Simulation summary

## non-crystalline InGaZnO4 formed by cooling at 3 kelvin per picosecond, Ga atom (with a share of the trapped electrons; neighbours O at 1.85, 1.86 and 1.95 Å; nearest metal In at 2.62 Å; 1.54 Å from the defect) at an O vacancy (charge 0; the missing O was bonded to 2 In and 1 Ga; nearest metals Ga at 1.5 Å, In at 1.8 Å, In at 2.4 Å, Zn at 3.2 Å and Zn at 3.2 Å)
LAK on r2SCAN geometries results
remark: such values missed their lab check; a learned potential made the glass
gallium-71 quadrupolar coupling C_Q: 20.5 MHz
asymmetry ηQ of the quadrupole coupling tensor: 0.76